Simulation summary

| crystal | case | functional | remark | average low-frequency dielectric constant at constant strain | static relative permittivity εr along the long axis a at constant strain | low-frequency dielectric constant along [010], clamped cell | εcc(0) at fixed strain, c being the polar axis |
|---|---|---|---|---|---|---|---|
| polar o-ZrO2 with 25% of the cations replaced by Ce | cell and ions relaxed to zero stress, single Zr24Ce8O64 SQS cell | HSE | the polar phase is strongly distorted | 33.3 | 24.3 | 31.7 | 43.8 |